First-principles data

Crystal & Space group & System & Method & Remark & Result \\
\hline
W & Im-3m & ordered substitutional alloy with Pb occupying 1/16 of the W sites, W$_{15}$Pb (Pm-3m), neutral cell, [100] uniaxial tension with lateral and shear stresses relaxed & r²SCAN & - & lateral strain in the [010] direction at 15% elongation -4.9 %; lateral strain in the [010] direction at 17.5% elongation -5.8 %; lateral strain in the [010] direction at 18.8% elongation -6.2 %; lateral strain in the [010] direction at 20% elongation -6.8 % \\
Os & P6$_3$/mmc & tensile axis ∥ [10-10], all other σ$_{ij}$ = 0 & r²SCAN & past the first instability in r2SCAN & lateral strain in the [-12-10] direction at 15% elongation -1.8 %; lateral strain in the [-12-10] direction at 17.5% elongation -1.9 %; lateral strain in the [-12-10] direction at 20% elongation -1.9 % \\
InP & P6$_3$mc & hexagonal wurtzite, tensile loading parallel to [2-1-10], cell otherwise free to deform & r²SCAN & - & ε$_{trans}$ (⊥ load, ⊥ [0001]) at ε$_{axial}$ = +28.1% -15.3 % \\
Co & P6$_3$/mmc & tensile axis ∥ [0001], all other σ$_{ij}$ = 0 & GGA-PBEsol & past the first instability in PBEsol & lateral strain in the [2-1-10] direction at 27.5% elongation -3.3 %; lateral strain in the [2-1-10] direction at 30% elongation -3.5 %; lateral strain in the [2-1-10] direction at 32.5% elongation -3.6 %; lateral strain in the [2-1-10] direction at 35% elongation -3.7 % \\